DFT results

WC predicts that tetragonal TcRb₃O₄ (I4̄2m) has an effective mass of electrons of 1.46 m_0.
DFT-HSE06 predicts that trigonal Mo₂W₂SeTe₇ (P3m1) (-1% axial strain in the [11̄00] direction) has an effective mass of electrons of 0.66 m_0.
r²SCAN+D3(BJ) gives monoclinic ZrS₃ (zirconium trisulfide) (P2₁/m) (+4.5% shear deformation between [001] and [010]) an effective mass of electrons of 0.78 m_0.
WC gives monoclinic In₄SiO₈ (C2/m) (at a pressure of 8 GPa) an effective mass of electrons of 0.17 m_0.
r²SCAN+D3(BJ) gives orthorhombic GaInS₃ (Cmc2₁) ((010) biaxial strain, ε = +1.2%) an effective mass of electrons of 0.23 m_0.
rev-vdW-DF2 predicts that orthorhombic GaNaSe₂ (Ibam) has an effective mass of electrons of 0.33 m_0.
r²SCAN+D3(BJ) gives triclinic Al₄S₄BrClI₂ (P1) (remark: doubtful) an effective mass of electrons of 0.55 m_0.
AM05 gives orthorhombic tridymite (silica) (C222₁) an effective mass of electrons of 0.57 m_0. Measurements on SiO2 (amorphous) find an electron mass of 0.5 m_e (film, tunnelling effective mass, thermally grown thin oxide, Fowler-Nordheim tunnelling).
DFT-r2SCAN gives monoclinic KH₂PO₃Se (Cm) an effective mass of electrons of 0.44 m_0.
HSE06+D3 predicts that C4F6 (R-3m) (remark: doubtful) has an effective mass of electrons of 4.18 m_0.
DFT-r2SCAN predicts that orthorhombic germanium selenide (-0.75% axial strain in the [010] direction) has an effective mass of electrons of 0.25 m_0.
DFT-PBEsol gives tetragonal MgPb₄S₃Se₂ (I4mm) (+3% shear deformation between [100] and [001]) an effective mass of electrons of 0.24 m_0.